r²SCAN predicts that orthorhombic Mn4V3Ta in Pmmm (remark: may be wrong, to judge by measurements) has a Curie temperature of 2400 K, a mean field temperature of 3380 K, a Curie Weiss temperature of -5890 K and a magnon bandwidth of 958 meV.

r2SCAN+U predicts that monoclinic MnCa2GeO6 in P21/c has a Curie temperature of 21 K, a mean field temperature of 27 K, a Curie Weiss temperature of 27 K, a magnon bandwidth of 6.3 meV, a spin wave stiffness of 21 meV Å² and an exchange stiffness of 0.25 pJ/m.

r2SCAN+rVV10 predicts that monoclinic Sc2MnRb2Se6 in C2/m has a Curie temperature of 23 K, a mean field temperature of 48 K, a Curie Weiss temperature of 48 K and a magnon bandwidth of 13 meV.

r2SCAN+rVV10 gives triclinic AgAs2F12 in P-1 a Curie temperature of 1.2 K, a mean field temperature of 2.7 K, a Curie Weiss temperature of 2.7 K and a magnon bandwidth of 2.7 meV.

r2SCAN+U gives monoclinic CuFe3P4O16 in Pm a Curie temperature of 217 K, a mean field temperature of 449 K, a Curie Weiss temperature of -300 K, a magnon bandwidth of 131 meV, a spin wave stiffness of 397 meV Å² and an exchange stiffness of 1.8 pJ/m.

r²SCAN gives orthorhombic ZnCo3Zr8 in C222 a Curie temperature of 157 K, a mean field temperature of 243 K, a Curie Weiss temperature of 238 K and a magnon bandwidth of 195 meV.

r²SCAN predicts that C15 Co2Ti has a Curie temperature of 875 K, a mean field temperature of 1230 K, a Curie Weiss temperature of 1230 K and a magnon bandwidth of 881 meV.

r2SCAN+U+rVV10 gives monoclinic MoCs3Br7 in Cm a Curie temperature of 11 K, a mean field temperature of 27 K, a Curie Weiss temperature of 27 K and a magnon bandwidth of 14 meV.

r²SCAN predicts that cubic Pd2Ni6N in Fm-3m has a Curie temperature of 273 K, a mean field temperature of 371 K, a Curie Weiss temperature of 270 K and a magnon bandwidth of 1060 meV.

r2SCAN+U predicts that Li3Ni4O8 in C2/m (remark: Some of its fitted couplings may be false, so none of these values can be relied on) has a Curie temperature of 24 K, a mean field temperature of 36 K, a Curie Weiss temperature of -2.4 K, a magnon bandwidth of 28 meV, a spin wave stiffness of 112 meV Å² and an exchange stiffness of 0.34 pJ/m.

r2SCAN+U predicts that rhombohedral Ti3LiCs2F12 in R-3m has a Curie temperature of 3.1 K, a mean field temperature of 7.8 K, a Curie Weiss temperature of 7.8 K and a magnon bandwidth of 6.0 meV.

r2SCAN+U gives double perovskite In2MnNiO6 a Curie temperature of 87 K, a mean field temperature of 129 K, a Curie Weiss temperature of 120 K, a magnon bandwidth of 60 meV, a spin wave stiffness of 51 meV Å² and an exchange stiffness of 0.98 pJ/m.

r²SCAN predicts that Sr3Ta2MoO9 in P-3m1 has a Curie temperature of 421 K, a mean field temperature of 520 K, a Curie Weiss temperature of 520 K and a magnon bandwidth of 203 meV.

r²SCAN gives rhombohedral Ni3VZrSc in R3m a Curie temperature of 107 K, a mean field temperature of 126 K, a Curie Weiss temperature of 126 K and a magnon bandwidth of 69 meV.

r²SCAN predicts that CrP2O8 in C2/c has a Curie temperature of 62 K, a mean field temperature of 121 K, a Curie Weiss temperature of 121 K, a magnon bandwidth of 59 meV, a spin wave stiffness of 66 meV Å² and an exchange stiffness of 0.37 pJ/m.